Calculated properties

Within r2SCAN+rVV10, Se2W in P-6m2 is found to have a mean on site force constant (W) of 370 N/m and a mean on site force constant (Se) of 206 N/m. Within r2SCAN+rVV10 and r2SCAN, P2S6Si in R3 is found to have a largest shear thickness coupling k2 of 1.3 %, a largest clamped film e31f of 0.32 C/m² and a largest harvesting figure of 0.92 GPa. Within r2SCAN+U+rVV10, (VO)2F4·3H2O in C2/c is found to have a vibrational free energy (50 K) of 154 meV/atom, a vibrational free energy (100 K) of 153 meV/atom, a vibrational free energy (200 K) of 146 meV/atom, a vibrational free energy (298 K) of 133 meV/atom, a vibrational free energy (600 K) of 66 meV/atom and a vibrational free energy (1000 K) of -69 meV/atom. AgHoSe2 in P2_12_12_1 was studied in DFT (r2SCAN) (remark: signs depend on the cell's orientation), where its piezoelectric stress coefficient (e14) equals -0.03 C/m², its piezoelectric stress coefficient (e25) equals 0.04 C/m² and its piezoelectric stress coefficient (e36) equals 0.12 C/m². Within DFT (r2SCAN), SrS3O9 in P21 (remark: signs depend on the cell's orientation) is found to have a second-harmonic coefficient (d23) of 2.06 pm/V, a second-harmonic coefficient (d22) of -1.36 pm/V, a second-harmonic coefficient (d14) of 0.42 pm/V and a second-harmonic coefficient (d16) of -0.10 pm/V. Pd3S in Cmcm was studied in DFT (r2SCAN), where its plasma energy equals 2.8 eV, its root mean square Fermi speed equals 0.46 ×10⁶ m/s, its states of both spins at Fermi level equals 0.22 per eV per atom, its electron phonon coupling lambda equals 0.20, its transport electron phonon coupling equals 0.20 and its phonon energy below which half of the transport coupling lies equals 13 meV. chalcopyrite N2NaP in I-42d was studied in DFT (r2SCAN), where its mean phonon frequency (Na) equals 211 cm-1, its mean phonon frequency (P) equals 577 cm-1 and its mean phonon frequency (N) equals 632 cm-1. AuScTe2 in P-42_1m was studied in r2SCAN+rVV10 and r2SCAN, where its mean electronic permittivity equals 16.38.